With LDA, we obtain for tetragonal Hf₅Fe₄Ga in P4/mmm a formation energy of -0.40 eV per atom.
Calculations on CoNiB2 in Pmc21 with AM05 (remark: doubtful: it includes the strain energy of another functional's geometry) yield a formation energy of -0.40 eV per atom.
With optB86b-vdW, we obtain for Ta3Hf2W3 in Immm (remark: doubtful: it includes the strain energy of another functional's geometry) a formation energy of 0.04 eV per atom.
With MACE-MPA-0 (machine-learned potential), we obtain for monoclinic CdCuZn₂O₄ in P2/m a formation energy of -1.09 eV per atom.
With PBEsol, we obtain for trigonal LiCrS₂ in P3̄m1 (remark: not the ground state) a formation energy of -1.02 eV per atom.
Calculations on tetragonal Ag₂CuAu₂ in I4mm with vdW-DF3-opt1 yield a formation energy of -0.01 eV per atom.
With r²SCAN+rVV10, we obtain for rhombohedral Pb₂GeCl₆ in R3̄m a formation energy of -1.18 eV per atom.
With MACE-MPA-0 (machine-learned potential), we obtain for orthorhombic Ta₆W₅Nb in Immm a formation energy of -0.09 eV per atom.
Calculations on tetragonal MgSnTe₂ in P4/nmm with r2SCAN yield a formation energy of -0.60 eV per atom.
With rev-vdW-DF2, we obtain for Zr2Sn2PtSe10 in P3m1 a formation energy of -0.75 eV per atom.
With PBEsol, we obtain for tetragonal Nb₂VSi₂ in P4/mbm a formation energy of -0.67 eV per atom.
Calculations on orthorhombic Lu₂InSi₂ in Immm with r²SCAN+SOC (remark: doubtful: it includes the strain energy of another functional's geometry) yield a formation energy of -0.64 eV per atom.
With vdW-DF, we obtain for ZrPt6Ag in P4/mmm (remark: doubtful: it includes the strain energy of another functional's geometry) a formation energy of -0.51 eV per atom.
With WC, we obtain for trigonal Mn₂Co₃Sn in P3̄m1 (remark: doubtful: it includes the strain energy of another functional's geometry) a formation energy of -0.04 eV per atom.
Calculations on CuAgSb2N4 in I-4 with MACE-MPA-0 (machine-learned potential) yield a formation energy of 0.59 eV per atom.
Calculations on TlKS in Pnma with LDA (remark: doubtful: it relaxed to a cell whose proportions differ from the given one's by over 8%) yield a formation energy of -0.79 eV per atom.
Calculations on monoclinic Ti₄Ge₂SnPb in P2/m with HSE06 yield a formation energy of -0.27 eV per atom.
Calculations on trigonal TaMoSSe₃ in P3m1 with HSE06 (remark: doubtful: it includes the strain energy of another functional's geometry) yield a formation energy of -0.70 eV per atom.
With PBEsol, we obtain for tetragonal PdNiAu₆ in I4/mmm a formation energy of 0.00 eV per atom.
With LDA, we obtain for hexagonal V₃Se₂Te₄ in P6̄m2 (remark: doubtful: it includes the strain energy of another functional's geometry) a formation energy of -0.37 eV per atom.
With HSE06, we obtain for K4HClBr2 in P2/m (remark: doubtful: it includes the strain energy of another functional's geometry) a formation energy of -1.51 eV per atom.
With LDA, we obtain for Ge2Bi2S5 in P-3m1 (P-3m1 order with 14% unlike pairs) (remark: doubtful: it includes the strain energy of another functional's geometry) a formation energy of -0.41 eV per atom.
With WC, we obtain for orthorhombic ordered Sn₀.₅Ge₀.₅TlP₂ in Fmm2 (remark: doubtful: it includes the strain energy of another functional's geometry) a formation energy of 0.15 eV per atom.
Calculations on rhombohedral In₃Ga₄P₆As in R3m with PBEsol yield a formation energy of -0.28 eV per atom.
With PBEsol, we obtain for AlZnSbO in P4/nmm a formation energy of -0.96 eV per atom.
Calculations on rhombohedral LiHgSeH in R3̄m with PBEsol yield a formation energy of -0.32 eV per atom.
With SCAN, we obtain for monoclinic ordered AuAlS₁.₅Te₀.₅ in C2 (remark: doubtful: it includes the strain energy of another functional's geometry) a formation energy of -0.65 eV per atom.
Calculations on orthorhombic BaSrAu₃Al₄As in Pmm2 with SevenNet-0 (machine-learned potential) yield a formation energy of -0.61 eV per atom.
With optPBE-vdW, we obtain for Y4Si5Ge3 in C2 a formation energy of -0.49 eV per atom.
Calculations on Sc4SeS3 in Cmmm with r2SCAN yield a formation energy of -2.04 eV per atom.
Calculations on tetragonal SrAuSn₃ in I4mm with SCAN (remark: doubtful: it includes the strain energy of another functional's geometry) yield a formation energy of -0.54 eV per atom.
With r²SCAN+rVV10, we obtain for tetragonal NbRu₅CuAl₅ in I4̄m2 a formation energy of -0.67 eV per atom.